DFT results

Q: What does DFT-PBEsol give for the (111) surface of NiAg$_{3}$ intermetallic in Pm-3m, no. 221 (thickness t = 9.0 Å)?
A: The ⟨d$_{NN}$⟩ is 2.698 Å, the slab thickness d between the centres of the outermost atoms is 6.832 Å and the minimum interatomic distance is 2.648 Å.

Q: What does HSE06@PBE give for the (001) surface of GeSi$_{2}$ in C2/c, no. 15 (d$_{slab}$ = 12.9 Å, hydrogen termination)?
A: The calculated smallest direct gap is 1.393 eV.

Task: estimate the DFT-PBEsol result for Li2FeCl4 in Cmmm (remark: doubtful).
Answer: average DOS within approximately ±0.4 eV of the Fermi level 0.421 states/eV per atom and spin polarization ratio near the Fermi energy -99.98 %

Q: What does DFT (LDA) give for neutral carbon in an interstitial position (C$_{i}$) in δ-titanium hydride in Fm-3m, no. 225 (supercell of 48 atoms, under titanium-rich conditions) (remark: doubtful: it includes the strain energy of another functional's geometry)?
A: The formation energy E$_{f}$ is 1.66 eV.

Q: What does DFT-PBE give for the (100) surface of Ag2CuSn in Pmn21 (4.7 Å film)?
A: The surface energy is 0.63 J/m2.

Task: estimate the PET-MAD-S 1.6 (machine-learned potential) result for Al$_{8}$C$_{3}$SiGe$_{2}$ in Cm, no. 8 (remark: doubtful: the cell and its end members may not have kept one structure).
Answer: energy relative to the composition-weighted average of Al$_{8}$C$_{3}$Si$_{3}$ and Al$_{8}$C$_{3}$Ge$_{3}$ in their Cm forms -5.003 meV/atom

Q: What does MACE-MPA-0 (machine-learned potential) give for NbW4 in R-3m?
A: The cell volume per atom is 16.4 A^3/atom.

Task: estimate the DFT-PBEsol result for the (100) surface of Ga$_{3}$PAs$_{2}$ in Imm2, no. 44 (thickness t = 4.0 Å).
Answer: IP 5.32 eV

Task: estimate the revTPSS result for Ni$_{2}$Pt$_{2}$GeSi$_{3}$ in Pm, no. 6.
Answer: calculated E$_{g}$ 0.00 eV

Task: estimate the MACE-MPA-0 (machine-learned potential) result for scandium niobium vanadium boride (ScNb$_{2}$VB$_{4}$) in Amm2, no. 38.
Answer: G$_{Hill}$ 145.8 GPa, Young's modulus E in the Hill approximation 365.6 GPa, ν$_{VRH}$ 0.254, longitudinal wave velocity of the polycrystalline aggregate 8.520 km s⁻¹, transverse sound velocity v$_{t}$ of the polycrystalline aggregate 4.893 km s⁻¹ and Debye temperature from elastic constants 725.9 K

Q: What does PBE+D3(BJ) give for an atomically thin sheet of BiSbTe$_{3}$ in R3m, no. 160 (2-layer slab) (remark: doubtful)?
A: The IP is 4.76 eV.

Task: estimate the revPBE result for a (100)-oriented film of Pt$_{3}$Au$_{2}$Cu intermetallic (thickness t ≈ 9 Å (ordered-cell indices), Ni substitution at the outermost Au sites).
Answer: spin polarization ratio near the Fermi energy -46.67 % and highest spin magnetic moment among all atomic sites 0.948 Bohr magnetons

Measurements on ZnSe (F-43m) find an ionisation energy of 6.7 eV (sum of band gap and electron affinity).
Q: What does HSE06@PBE give for the (11-20) surface of wurtzite ZnSe in P63mc (6.0 Å film)?
A: The IP is 6.58 eV.

Task: estimate the DFT-PBEsol result for a (001)-oriented film of palladium (t ≈ 10 Å, outermost Pd atoms replaced with Cu).
Answer: average DOS within approximately ±0.2 eV of the Fermi level 1.175 states/eV per atom

Task: estimate the r2SCAN+rVV10 result for phosphorus incorporated on the silicon sublattice (P$_{Si}$) in SiGe$_{3}$ in P-4m2, no. 115 (1 out of 8) (remark: doubtful: it includes the strain energy of another functional's geometry).
Answer: substitution energy 0.74 eV

Task: estimate the PBE+D3(BJ) result for arsenic incorporated on the sulfur sublattice (As$_{S}$) in 2H-molybdenum disulfide in P6$_{3}$/mmc, no. 194 (As doping level: 25%).
Answer: unit-cell parameter a 3.108 Å, unit-cell parameter c 12.53 Å, mean dopant–neighbour distance over the 3 closest atoms 2.671 Å and ΔV/V (per-atom volumes) 1.199 %